DFT results

F-exchanged α-quartz SiO₂(0001) (9.7 geminal silanols per nm², 9.7 OH→F exchanges per nm²), one impact of a neutral 25 eV Ar atom, normal incidence aimed 1.19 Å from F and 1.39 Å from Si, the first 1.3 Å above the top and the second at the top, slab at 0 K, at F_max on the projectile / r²SCAN molecular dynamics (remark: one trajectory, not a mean) / projectile force F_proj 17.4 eV/Å / distance between the projectile and the nearest F atom 1.74 Å / depth of the incident particle beneath the highest host atom (negative when above) -2.26 Å / E_kin of the projectile 17.92 eV